- clean palladium (111) surface, reaction H2 → H* + H* (dissociative adsorption), surface cell area 1.05 nm²: RPBE//r2SCAN+rVV10 (remark: r2SCAN+rVV10 missed its lab check on barriers; its electronic state is in doubt) activation energy from the adsorbed state 0.05 eV, transition-state energy relative to the separated reactants 0.09 eV, reverse activation barrier Ea(rev) 0.84 eV, effective energy barrier (largest climb from any state to any later state on the path) 0.09 eV
- Si(110) surface with all other surface sites capped by H, reaction C2H2(g) → C2H2* (addition to dangling bonds; one C atom bonds to each site) at two top atoms that face each other across a trough (bare Si and bare Si), surface cell area 1.25 nm²: rev-vdW-DF2//r2SCAN+rVV10 (remark: r2SCAN+rVV10 missed its lab check on barriers; its electronic state is in doubt) activation energy from the adsorbed state 0.05 eV, effective energy barrier (largest climb from any state to any later state on the path) 0.05 eV
- β-Si3N4(0001) with 6.0 NH2 and 6.0 NH per nm², etch step (*N)HfF3 + HCl(g) → *NH + HfClF3(g) (HCl breaking the last Hf-N back bond; once the site has reacted with 2 HF; Hf in place of the reacting Si atom; the site also has a dative bond to *NH2), 1.50 nm² cell: HSE06-D3(BJ)//r2SCAN+rVV10 (remark: r2SCAN+rVV10 missed its lab check on barriers; a higher saddle may lie on the way) activation energy from the adsorbed state 1.82 eV, transition-state energy relative to the separated reactants 0.69 eV, Ea,rev (from the adsorbed products) 2.19 eV, largest cumulative energy rise from any state to a later one on the reaction and desorption pathway 2.27 eV
- α-cristobalite SiO2(101) with 4.9 single Si-OH groups per nm², reaction O-Ta(NMe2)4* + NH3 → O-Ta(NH2)(NMe2)3* + HNMe2 (co-reactant's ligand exchange; following O-H* + Ta(NMe2)5 → O-Ta(NMe2)4* + HNMe2; the grafted Ta is bonded to one O of the surface), surface cell area 1.63 nm²: RPBE//r2SCAN+rVV10 (remark: r2SCAN+rVV10 missed its lab check on barriers; a barrierless path may exist; a lower path may exist; the saddle may be that of another motion) activation energy from the adsorbed state 0.49 eV, transition-state energy relative to the separated reactants 0.55 eV, reverse reaction barrier measured from an intermediate 0.62 eV, max(Ej − Ei) over all states i and later states j of the reaction path, including the desorbed state 0.55 eV
- Si32C16O48H32 model of organosilicate glass (SiCOH) in which one bridge in four is CH2, reaction Si-C + HBr → Si-Br + H-C of one molecule with one Si-C bond, for the bond with the lowest-energy transition state found: r2SCAN+rVV10 (remark: barely checked against measurements; the glass is a bond-switching model; probably about 0.2 eV too low, to judge by coupled cluster on molecules) activation energy relative to the molecule's lowest-energy state next to the bond 1.39 eV
- Ge(001)-(2×1):H, reaction SiH2Cl2(g) + H* → SiHCl2* + H2(g) (exchange with a surface group; the two bonds swap partners) at a surface Sn atom next to Ge, surface cell area 2.56 nm²: ωB97M-V//r2SCAN+rVV10 with a CCSD(T) cluster correction (remark: not checked against measurements; a lower path may exist) activation energy from the adsorbed state 2.48 eV, transition-state energy relative to the separated reactants 2.15 eV, activation energy of the reverse reaction starting from the adsorbed products 2.65 eV, max(Ej − Ei) over all states i and later states j of the reaction path, including the desorbed state 2.48 eV
- amorphous Si2N2O surface bearing 1.7 NH2 groups, 3.4 OH groups and 3.4 NH groups per square nanometer, etch step (*N)(*O)2Si(NH2) + HF(g) + HF(g) → (*O)2SiF(NH2) + *NH + HF(g) (HF breaking the Si-N back bond, with a second HF as the proton's relay), reacting Si: initial d(Si-O) = 1.63, 1.64 Å, d(Si-N) = 1.71, 1.72 Å, 1.72 Å bond broken, 1.18 nm² supercell: r2SCAN+rVV10 (remark: this method missed its lab check on barriers; a higher saddle may lie on the way; its edge-sharing tetrahedra may be unusually reactive; one patch of a glass that a learned potential made; one site of one small amorphous model; the saddle covers only part of the step; the surface is metastable, as it has a lower form) activation energy from the adsorbed state 1.11 eV, transition-state energy relative to the separated reactants -0.71 eV, energy barrier for the reverse reaction, starting from an intermediate 0.71 eV, max(E_later − E_earlier) over all pairs of states on the reaction pathway, desorption included 1.26 eV
- Ge(110) surface with all other surface sites capped by H, reaction F* + H* → HF(g) (recombinative desorption) at two bonded surface atoms (Ge-F and Ge-H), surface cell area 1.36 nm²: HSE06-D3(BJ)//r2SCAN+rVV10 with a ωB97M-V cluster correction (remark: r2SCAN+rVV10 missed its lab check on barriers) activation energy Ea 2.28 eV, activation energy of the reverse reaction starting from the adsorbed products 0.84 eV
- TiN(111) capped by a complete NH layer occupying the next N layer's sites, reaction N-H* + Hf(NEtMe)4 → N-Hf(NEtMe)3* + HNEtMe (first ligand exchange), surface cell area 0.93 nm²: rev-vdW-DF2//r2SCAN+rVV10 (remark: r2SCAN+rVV10 missed its lab check on barriers; crowded by its periodic images) activation energy from the adsorbed state 1.15 eV, transition-state energy relative to the separated reactants 0.11 eV, activation energy of the reverse reaction starting from the adsorbed products 0.05 eV
- amorphous Ta2O5 with a surface OH concentration of 4.7 per nm², reaction O-HfCl3* + H2O → O-HfCl2(OH)* + HCl (co-reactant's ligand exchange; following O-H* + HfCl4 → O-HfCl3* + HCl; the grafted Hf is bonded to two O and one OH of the surface), surface cell area 1.27 nm²: RPBE//r2SCAN+rVV10 (remark: r2SCAN+rVV10 missed its lab check on barriers; a lower path may exist; one patch of a glass that a learned potential made; other bonds change too; the barrier may be largely the molecule's release from another site) activation barrier, largest rise from a minimum to a saddle 0.62 eV, transition-state energy relative to the separated reactants 0.25 eV
- clean InN(10-10), reaction NH2N(CH3)2(g) → NH2* + N(CH3)2* (dissociative adsorption; NH2 goes to the In atom and N(CH3)2 to the N atom) at two bonded surface atoms (bare In and bare N), 1.61 nm² cell: rev-vdW-DF2//r2SCAN+rVV10 (remark: r2SCAN+rVV10 missed its lab check on barriers; a carrier lies partly on the slab's underside; a higher saddle may lie on the way) activation energy from the adsorbed state 2.14 eV, transition-state energy relative to the separated reactants 0.31 eV, reverse activation barrier Ea(rev) 2.37 eV
- otherwise clean InP(001)-2×4 with mixed dimers, reaction H2(g) + Cl* → H* + HCl(g) (exchange with a surface group; the molecule's H atom bonds to the surface group's Cl atom, and the rest of the molecule stays on the surface) at a surface In atom, a neighbouring P bears H, 2.77 nm² cell: r2SCAN+rVV10 (remark: not checked against measurements) activation energy from the adsorbed state 1.41 eV, transition-state energy relative to the separated reactants 1.34 eV, activation energy of the reverse reaction starting from the adsorbed products 0.34 eV, max(Ej − Ei) over all states i and later states j of the reaction path, including the desorbed state 1.41 eV